Simulation summary

According to r²SCAN, the (110) surface of TlCuHfS3 (space group Cmcm) (10.6 Å film) has an ionization energy of 5.06 eV.

At the HSE level, the (110) face of AlMn (space group #221) (14.4-Å-thick slab) (remark: doubtful: it includes the strain energy of another functional's geometry) shows an E_surf of 1.11 J/m^2.

According to GGA-PBEsol, a neutral Se vacancy (site 1 of 3) in Cd2SSe (space group Pmm2) (32-atom cell, from the pure elements) has an E_f of 2.57 eV.

At the PET-OMAD-S (machine-learned potential) level, CdNa2SiS4 (space group #121) shows a C44 of 10.44 GPa, a maximum phonon frequency at Γ (simulation cell) of 490.6 cm^-1, a ν (Hill average) of 0.293, a vL (polycrystal) of 4.040 km s⁻¹, a S-wave velocity of the polycrystalline material of 2.187 km s⁻¹ and a Debye temperature from elastic wave velocities of 266.6 K.